Calculated properties

| Formula | Case | Functional | Remark | Quadrupole coupling C_Q of ⁷¹Ga [MHz] |
|---|---|---|---|---|
| non-crystalline InGaZnO4 | Ga atom (bonded to 4 O; 2.04 Å from the defect) at an O vacancy (charge 0; the missing O was bonded to 2 In, 1 Ga and 1 Zn; nearest metals In at 1.9 Å, Zn at 2.0 Å, Ga at 2.0 Å, In at 2.1 Å and Zn at 3.3 Å) | LAK on r²SCAN geometries | such values missed their lab check; a learned potential made the glass | 16.3 |